Relaxed structures from a DFT study of Mg on Si's site at the Si core of the 30° Shockley partial in SiC (F-43m)

They can include metastable forms and reference structures, such as a clean host or a free molecule. Learned potentials proposed many of the starting structures, and made any amorphous part.

The defect in the perfect supercell (C288MgSi287, charge -1, net moment 1 μB), relaxed in r2SCAN:
576
Lattice="16.0065 -15.0911 0 16.0065 15.0911 0 0 0 12.3218" pbc="T T T"
C 16.007 -13.204 0
Si 17.784 -12.577 0
C 12.449 -10.685 0
C 17.782 -10.691 0
Si 14.227 -10.06 0
Si 19.56 -10.063 -0.001
C 8.892 -8.172 0
C 14.226 -8.173 0
C 19.555 -8.178 0.001
Si 10.67 -7.545 0
Si 16.004 -7.546 0
C 10.67 -5.658 0
C 16.002 -5.66 0
C 21.312 -5.661 0.012
Si 7.114 -5.029 0
Si 12.449 -5.031 0
Si 17.782 -5.032 0
C 7.115 -3.144 0
C 12.449 -3.145 0
C 17.784 -3.145 -0.001
C 28.458 -3.144 -0.001
Si 3.557 -2.515 0.001
Si 8.893 -2.515 0
Si 14.229 -2.517 -0.001
C 3.558 -0.629 0
C 8.893 -0.63 0
C 14.229 -0.631 0
C 19.563 -0.629 -0.001
C 24.89 -0.6 0.012
C 30.238 -0.626 0
Si -0.001 -0.001 0.001
Si 5.336 0 0
Si 10.672 -0.001 0
Si 16.008 -0.002 -0.001
C 5.335 1.884 0
C 10.672 1.883 0.001
C 16.007 1.885 0
C 21.342 1.888 -0.001
C 26.677 1.896 0.001
Si 7.114 2.515 0.001
Si 12.451 2.512 0.001
Si 17.786 2.514 0
Si 23.12 2.519 0
Si 28.456 2.519 -0.001
C 7.113 4.396 0
C 12.452 4.394 0.003
C 17.786 4.401 0.001
C 23.119 4.406 0
Si 8.892 5.036 0.001
Si 14.227 5.03 0.002
Si 19.564 5.03 0
Si 24.898 5.033 0
C 8.893 6.914 -0.001
C 14.23 6.915 0.003
C 19.564 6.917 0.001
Si 10.683 7.547 0.025
Si 16.006 7.546 0.002
Si 21.342 7.547 0
C 16.014 9.432 0.003
C 21.344 9.433 0
Si 12.451 10.049 0.025
Si 17.788 10.061 0.001
C 17.788 11.947 0.001
Si 14.222 12.574 0.001
C 10.774 9.359 0.145
Si 15.115 -12.577 1.54
C 15.115 -10.69 1.54
C 20.452 -10.69 1.54
Si 11.559 -10.06 1.54
Si 16.894 -10.061 1.54
C 11.558 -8.173 1.54
C 16.891 -8.175 1.541
C 22.23 -8.175 1.538
Si 8.003 -7.544 1.54
Si 13.337 -7.545 1.54
Si 18.671 -7.546 1.54
C 8.004 -5.658 1.54
C 13.336 -5.659 1.54
C 18.662 -5.66 1.544
C 24.011 -5.66 1.533
Si 9.781 -5.03 1.54
Si 15.115 -5.032 1.54
Si 20.442 -5.032 1.541
Si 25.807 -5.044 1.534
C 4.448 -3.143 1.541
C 9.782 -3.144 1.54
C 15.116 -3.145 1.54
C 20.451 -3.144 1.539
C 25.789 -3.145 1.533
Si 6.225 -2.514 1.54
Si 11.561 -2.516 1.54
Si 16.897 -2.517 1.539
Si 22.237 -2.52 1.53
Si 27.564 -2.52 1.533
C 0.892 -0.628 1.541
C 6.226 -0.629 1.541
C 11.561 -0.631 1.54
C 16.896 -0.63 1.54
C 22.23 -0.627 1.54
C 27.566 -0.627 1.539
Si 2.668 0.001 1.541
Si 8.004 0 1.541
Si 13.34 -0.003 1.54
Si 18.676 -0.001 1.538
Si 24.007 0.01 1.541
Si 29.343 -0.002 1.538
C 2.668 1.886 1.54
C 8.004 1.884 1.541
C 13.341 1.882 1.541
C 18.674 1.886 1.54
C 24.005 1.898 1.544
C 29.345 1.888 1.54
Si 4.447 2.516 1.54
Si 9.782 2.515 1.541
Si 15.118 2.514 1.541
Si 20.453 2.515 1.539
Si 25.786 2.518 1.54
C 9.783 4.396 1.542
C 15.119 4.399 1.542
C 20.453 4.403 1.54
C 25.787 4.406 1.541
Si 6.226 5.033 1.538
Si 16.896 5.03 1.541
Si 22.23 5.033 1.54
C 16.898 6.916 1.542
C 22.231 6.919 1.54
Si 8.007 7.55 1.533
Si 13.341 7.544 1.548
Si 18.675 7.546 1.541
C 18.679 9.432 1.542
Si 20.454 10.062 1.541
C 15.123 11.948 1.542
Si 16.896 12.576 1.541
Si 11.566 5.018 1.551
C 11.574 6.882 1.56
C 13.376 9.43 1.56
Si 15.131 10.06 1.551
C 16.006 -13.205 3.08
Si 17.784 -12.576 3.08
C 12.447 -10.689 3.08
C 17.784 -10.69 3.08
Si 14.226 -10.062 3.08
Si 19.563 -10.059 3.079
C 8.891 -8.172 3.081
C 14.225 -8.175 3.08
C 19.561 -8.174 3.08
Si 10.669 -7.545 3.08
Si 16.004 -7.546 3.08
Si 21.343 -7.544 3.077
C 10.669 -5.659 3.08
C 16 -5.66 3.081
C 21.339 -5.659 3.078
Si 7.115 -5.029 3.08
Si 12.448 -5.031 3.08
Si 17.78 -5.031 3.081
Si 23.124 -5.032 3.068
C 7.115 -3.143 3.081
C 12.449 -3.145 3.08
C 17.783 -3.144 3.08
C 23.12 -3.144 3.076
C 28.457 -3.145 3.08
Si 3.558 -2.514 3.081
Si 8.893 -2.515 3.081
Si 14.228 -2.517 3.08
Si 19.564 -2.516 3.078
Si 24.901 -2.518 3.068
C 3.559 -0.628 3.081
C 8.893 -0.63 3.081
C 14.229 -0.632 3.08
C 19.562 -0.628 3.079
C 24.897 -0.626 3.079
C 30.235 -0.629 3.08
Si -0.002 -0.001 3.08
Si 5.336 0.001 3.081
Si 10.672 -0.001 3.081
Si 16.007 -0.002 3.08
Si 21.342 -0.001 3.078
Si 26.676 -0.002 3.077
C 5.336 1.887 3.081
C 10.673 1.883 3.081
C 16.007 1.884 3.08
C 21.34 1.888 3.08
C 26.676 1.888 3.08
Si 7.115 2.517 3.08
Si 12.453 2.508 3.084
Si 17.786 2.514 3.08
Si 23.118 2.52 3.081
Si 28.454 2.514 3.08
C 7.115 4.401 3.08
C 12.456 4.386 3.088
C 17.786 4.401 3.081
C 23.118 4.407 3.082
Si 8.895 5.032 3.079
Si 14.23 5.027 3.084
Si 19.564 5.031 3.08
Si 24.897 5.032 3.081
C 8.894 6.916 3.08
C 14.236 6.911 3.087
C 19.565 6.918 3.081
Si 10.676 7.542 3.082
Si 16.01 7.545 3.084
Si 21.342 7.548 3.08
C 10.675 9.429 3.103
C 16.023 9.431 3.089
C 21.345 9.434 3.081
Si 12.454 10.057 3.082
Si 17.793 10.061 3.084
C 17.789 11.948 3.082
Si 14.227 12.574 3.079
Si 15.115 -12.577 4.62
C 15.116 -10.69 4.62
C 20.452 -10.689 4.62
Si 11.558 -10.061 4.62
Si 16.895 -10.061 4.62
C 11.558 -8.174 4.62
C 16.893 -8.175 4.62
C 22.231 -8.174 4.62
Si 8.002 -7.544 4.621
Si 13.336 -7.546 4.62
Si 18.674 -7.545 4.62
C 8.003 -5.657 4.621
C 13.335 -5.66 4.62
C 18.67 -5.659 4.619
C 24.006 -5.658 4.618
Si 9.781 -5.03 4.621
Si 15.113 -5.032 4.62
Si 20.452 -5.031 4.617
Si 25.785 -5.028 4.616
C 4.449 -3.143 4.621
C 9.782 -3.144 4.621
C 15.115 -3.145 4.62
C 20.451 -3.143 4.618
C 25.785 -3.141 4.618
Si 6.226 -2.514 4.621
Si 11.561 -2.516 4.621
Si 16.895 -2.516 4.619
Si 22.233 -2.517 4.616
Si 27.565 -2.518 4.618
C 0.89 -0.629 4.621
C 6.226 -0.628 4.621
C 11.561 -0.631 4.621
C 16.895 -0.629 4.62
C 22.229 -0.628 4.618
C 27.566 -0.628 4.62
Si 2.668 0.001 4.621
Si 8.004 0.001 4.621
Si 13.341 -0.005 4.621
Si 18.674 0 4.619
Si 24.009 0 4.617
Si 29.343 -0.002 4.62
C 2.668 1.887 4.621
C 8.004 1.886 4.621
C 13.343 1.878 4.623
C 18.673 1.887 4.62
C 24.007 1.89 4.619
C 29.344 1.886 4.62
Si 4.447 2.517 4.62
Si 9.783 2.515 4.621
Si 15.119 2.512 4.622
Si 20.452 2.515 4.62
Si 25.786 2.515 4.62
C 9.784 4.399 4.622
C 15.121 4.397 4.623
C 20.452 4.403 4.621
C 25.786 4.403 4.62
Si 6.226 5.033 4.62
Si 11.564 5.025 4.622
Si 16.898 5.029 4.622
Si 22.229 5.035 4.62
C 11.566 6.91 4.625
C 16.901 6.915 4.623
C 22.23 6.921 4.621
Si 8.005 7.548 4.618
Si 13.342 7.543 4.623
Si 18.678 7.546 4.622
C 13.347 9.429 4.625
C 18.683 9.432 4.623
Si 15.123 10.059 4.622
Si 20.457 10.062 4.622
C 15.12 11.947 4.622
Si 16.896 12.576 4.621
C 10.675 9.429 6.146
C 16.006 -13.205 6.161
Si 17.784 -12.576 6.161
C 12.447 -10.689 6.16
C 17.784 -10.69 6.161
Si 14.226 -10.061 6.161
Si 19.563 -10.06 6.161
C 8.891 -8.172 6.16
C 14.225 -8.175 6.16
C 19.561 -8.175 6.16
Si 10.669 -7.545 6.161
Si 16.003 -7.546 6.16
Si 21.342 -7.544 6.161
C 10.669 -5.659 6.161
C 15.999 -5.66 6.158
C 21.335 -5.658 6.157
Si 7.115 -5.029 6.161
Si 12.448 -5.031 6.161
Si 17.778 -5.031 6.157
Si 23.116 -5.03 6.159
C 7.115 -3.143 6.161
C 12.449 -3.145 6.161
C 17.782 -3.144 6.159
C 23.117 -3.142 6.157
C 28.457 -3.144 6.161
Si 3.559 -2.514 6.161
Si 8.893 -2.515 6.161
Si 14.228 -2.517 6.161
Si 19.564 -2.515 6.159
Si 24.896 -2.511 6.159
C 3.559 -0.628 6.161
C 8.893 -0.63 6.161
C 14.229 -0.632 6.162
C 19.561 -0.628 6.159
C 24.895 -0.623 6.157
C 30.235 -0.629 6.161
Si -0.001 -0.001 6.161
Si 5.336 0.001 6.161
Si 10.672 -0.001 6.161
Si 16.008 -0.002 6.161
Si 21.342 -0.001 6.159
Si 26.675 -0.001 6.161
C 5.336 1.887 6.161
C 10.672 1.883 6.161
C 16.008 1.884 6.162
C 21.34 1.889 6.159
C 26.676 1.888 6.16
Si 7.115 2.517 6.161
Si 12.453 2.508 6.161
Si 17.786 2.514 6.161
Si 23.118 2.521 6.157
Si 28.454 2.514 6.161
C 7.114 4.401 6.161
C 12.455 4.39 6.16
C 17.786 4.401 6.162
C 23.118 4.408 6.159
Si 8.894 5.031 6.161
Si 14.231 5.026 6.162
Si 19.564 5.03 6.162
Si 24.897 5.032 6.16
C 8.893 6.916 6.161
C 14.235 6.912 6.162
C 19.566 6.917 6.162
Si 10.672 7.542 6.161
Si 16.011 7.544 6.162
Si 21.343 7.547 6.162
C 16.019 9.431 6.16
C 21.345 9.434 6.162
Si 12.454 10.061 6.161
Si 17.792 10.061 6.161
C 17.789 11.948 6.161
Si 14.227 12.575 6.162
Si 15.116 -12.576 7.701
C 15.115 -10.69 7.701
C 20.452 -10.69 7.701
Si 11.559 -10.059 7.701
Si 16.893 -10.061 7.701
C 11.558 -8.173 7.701
C 16.891 -8.176 7.7
C 22.229 -8.175 7.702
Si 8.003 -7.544 7.701
Si 13.337 -7.545 7.701
Si 18.67 -7.546 7.7
C 8.004 -5.658 7.702
C 13.336 -5.659 7.7
C 18.659 -5.66 7.693
C 24 -5.658 7.698
Si 9.782 -5.03 7.701
Si 15.115 -5.032 7.7
Si 20.437 -5.032 7.694
Si 25.771 -5.018 7.68
C 4.448 -3.143 7.702
C 9.782 -3.144 7.701
C 15.116 -3.146 7.701
C 20.448 -3.143 7.697
C 25.784 -3.136 7.698
Si 6.225 -2.514 7.701
Si 11.561 -2.516 7.701
Si 16.896 -2.517 7.7
Si 22.234 -2.517 7.704
Si 27.564 -2.517 7.704
C 0.892 -0.628 7.701
C 6.226 -0.629 7.701
C 11.561 -0.631 7.701
C 16.896 -0.63 7.701
C 22.228 -0.626 7.697
C 27.566 -0.627 7.702
Si 2.668 0.001 7.701
Si 8.004 0 7.701
Si 13.34 -0.003 7.702
Si 18.676 -0.002 7.701
Si 24.005 0.015 7.694
Si 29.343 -0.001 7.703
C 2.668 1.887 7.701
C 8.004 1.884 7.701
C 13.341 1.882 7.702
C 18.674 1.886 7.701
C 24.004 1.901 7.693
C 29.344 1.888 7.701
Si 4.446 2.516 7.701
Si 9.782 2.513 7.702
Si 15.119 2.513 7.702
Si 20.453 2.515 7.701
Si 25.786 2.519 7.7
C 9.782 4.396 7.702
C 15.119 4.399 7.703
C 20.453 4.403 7.701
C 25.787 4.407 7.7
Si 6.225 5.032 7.703
Si 11.564 5.014 7.699
Si 16.897 5.03 7.703
Si 22.231 5.033 7.701
C 11.572 6.893 7.688
C 16.899 6.916 7.703
C 22.231 6.919 7.702
Si 8.004 7.548 7.704
Si 13.344 7.542 7.702
Si 18.676 7.546 7.703
C 13.365 9.429 7.689
C 18.679 9.432 7.703
Si 15.133 10.063 7.699
Si 20.455 10.062 7.702
C 15.122 11.949 7.702
Si 16.898 12.577 7.702
C 10.791 9.347 9.038
C 16.007 -13.204 9.241
Si 17.784 -12.576 9.241
C 12.449 -10.685 9.241
C 17.782 -10.691 9.241
Si 14.227 -10.06 9.241
Si 19.56 -10.062 9.242
C 8.892 -8.171 9.241
C 14.225 -8.173 9.241
C 19.554 -8.178 9.239
Si 10.67 -7.545 9.241
Si 16.004 -7.546 9.241
Si 21.335 -7.546 9.244
C 10.67 -5.658 9.241
C 16.002 -5.66 9.24
C 21.305 -5.66 9.22
Si 7.115 -5.029 9.242
Si 12.449 -5.031 9.241
Si 17.781 -5.032 9.239
C 7.115 -3.144 9.242
C 12.449 -3.145 9.241
C 17.783 -3.145 9.24
C 23.119 -3.143 9.238
C 28.46 -3.137 9.243
Si 3.558 -2.515 9.242
Si 8.893 -2.515 9.241
Si 14.229 -2.517 9.241
Si 19.566 -2.518 9.24
C 3.558 -0.629 9.241
C 8.893 -0.63 9.241
C 14.229 -0.631 9.242
C 19.563 -0.629 9.24
C 24.887 -0.594 9.221
C 30.238 -0.624 9.241
Si 0 0.001 9.241
Si 5.335 0 9.241
Si 10.672 -0.001 9.242
Si 16.008 -0.002 9.242
Si 21.345 -0.001 9.24
Si 26.675 0.007 9.244
C 5.335 1.884 9.241
C 10.672 1.883 9.242
C 16.008 1.885 9.242
C 21.342 1.888 9.24
C 26.677 1.897 9.239
Si 7.114 2.514 9.241
Si 12.451 2.512 9.243
Si 17.786 2.514 9.242
Si 23.12 2.519 9.239
Si 28.456 2.519 9.242
C 7.111 4.395 9.241
C 12.451 4.395 9.244
C 17.786 4.401 9.243
C 23.119 4.407 9.241
Si 8.889 5.029 9.244
Si 14.228 5.029 9.243
Si 19.564 5.03 9.242
Si 24.898 5.033 9.241
C 8.887 6.91 9.243
C 14.23 6.915 9.244
C 19.565 6.917 9.242
Si 10.672 7.512 9.24
Si 16.007 7.546 9.243
Si 21.342 7.547 9.242
C 16.013 9.432 9.244
C 21.344 9.433 9.242
Si 12.481 10.071 9.241
Si 17.788 10.061 9.243
C 17.788 11.947 9.242
Si 14.227 12.579 9.244
Si 23.097 -5.044 9.255
Si 24.904 -2.489 9.255
Si 15.119 -12.571 10.782
C 15.118 -10.685 10.781
C 20.443 -10.702 10.781
Si 11.559 -10.059 10.781
Si 16.895 -10.059 10.781
C 11.559 -8.172 10.781
C 16.892 -8.175 10.781
C 22.207 -8.208 10.781
Si 8.003 -7.544 10.782
Si 13.337 -7.545 10.781
Si 18.671 -7.546 10.781
Si 23.98 -7.54 10.783
C 8.004 -5.658 10.782
C 13.337 -5.659 10.781
C 18.664 -5.661 10.78
C 23.835 -5.731 10.766
Si 9.782 -5.03 10.782
Si 15.116 -5.031 10.781
Si 20.448 -5.035 10.779
Mg 25.771 -5.019 10.805
C 4.448 -3.144 10.782
C 9.782 -3.144 10.782
C 15.117 -3.145 10.781
C 20.451 -3.145 10.78
C 25.797 -2.955 10.766
Si 6.225 -2.515 10.782
Si 11.561 -2.516 10.781
Si 16.897 -2.517 10.781
Si 22.238 -2.52 10.779
Si 27.551 -2.489 10.783
C 0.89 -0.629 10.782
C 6.225 -0.63 10.782
C 11.561 -0.631 10.782
C 16.896 -0.63 10.781
C 22.231 -0.627 10.78
C 27.589 -0.595 10.781
Si 2.666 -0.002 10.782
Si 8.004 0 10.782
Si 13.34 -0.002 10.782
Si 18.676 -0.002 10.781
Si 24.012 0.006 10.779
Si 29.351 0.014 10.782
C 2.665 1.882 10.782
C 8.003 1.884 10.782
C 13.34 1.882 10.783
C 18.675 1.886 10.781
C 24.007 1.897 10.781
C 29.352 1.9 10.781
Si 4.442 2.51 10.782
Si 9.782 2.515 10.783
Si 15.118 2.514 10.782
Si 20.454 2.515 10.781
Si 25.787 2.519 10.781
C 9.782 4.397 10.783
C 15.118 4.4 10.783
C 20.453 4.403 10.782
C 25.787 4.407 10.781
Si 6.213 5.019 10.782
Si 11.561 5.028 10.786
Si 16.896 5.03 10.783
Si 22.231 5.032 10.782
C 11.563 6.908 10.787
C 16.897 6.916 10.783
C 22.231 6.919 10.782
Si 13.336 7.547 10.784
Si 18.674 7.546 10.783
C 13.347 9.432 10.787
C 18.678 9.432 10.783
Si 15.119 10.061 10.787
Si 20.454 10.061 10.782
C 15.12 11.948 10.783
Si 16.895 12.575 10.783
Si 21.336 -7.547 12.318
Si 23.109 -5.046 12.299
C 23.123 -3.146 12.316
Si 19.566 -2.518 12.319
Si 24.91 -2.499 12.299
Si 21.345 -0.002 12.32
Si 26.676 0.006 12.318
